Formula; Symmetry; System; Theory; Remark; Calculated VBM–CBM gap [eV]; expt.
La3Zn2Al; -; slab cut parallel to the (110) plane, about 13 Å thick; optB88-vdW; -; 0.00; -
TaPt2S3Se3; Cm; -; HSE06+D3(BJ); -; 0.00; -
Fe5Ir4; I4/mmm; -; HSE06; not the ground state; 0.00; -
Ni2Sn3; -; (0001) film, about 11 Å thick, with Au for the outermost Ni; HSE06; -; 0.00; -
La3CePt16In4; P-43m; -; HSE06; -; 0.00; -
ErPtSb; F-43m; -; PBEsol; -; 0.00; -
copper(II) tantalate (CuTa2O6); P-1; (100) face, 14.6 Å film; HSE06; not the ground state; 3.35; bulk CuTa2O6 (phase not stated): band gap 2.4 eV
In8Se; I4/mmm; (100) surface, 11.3 Å film; HSE06; -; 0.00; -
KSO4; P-1; -; HSE06; doubtful: it relaxed to a cell whose proportions differ from the given one's by over 8%; 6.65; -
Ti2AgCu3(11-20) slab; P3m1; 6.7 Å film; HSE06; -; 0.00; -
Fe2RhAu; -; slab cut parallel to the (100) plane, about 8 Å thick ({110} on the underlying tetragonal axes); PBEsol; -; 0.00; -
MgPb2S3; P-3m1; -; HISS; -; 1.11; -
TaPt5; -; slab cut parallel to the (110) plane, about 14 Å thick ({311} on the underlying cubic axes), with Rh for the outermost Pt; HISS; -; 0.00; -
HfSSe; C2/m; ultrathin sheet, 5 layers; HSE06+D3(BJ); -; 1.38; -
PtSSe; C2/m; ultrathin sheet, 2 layers; r2SCAN; -; 0.98; -
beta-SrHN(010) slab; -; 7.8 Å film; HSE06; -; 2.19; -